We ran DFT (PBEsol) on ordered PdGe0.5Si0.5 (P4/mmm) and found that its enthalpy of formation is -0.4 eV atom⁻¹.
We ran r2SCAN meta-GGA on rhombohedral Bi (R-3m) and found that its DOS near EF (about ±0.4 eV) is 0.135 states/eV per atom and its energy per atom referenced to the Pm-3m structure is -74.49 meV/atom.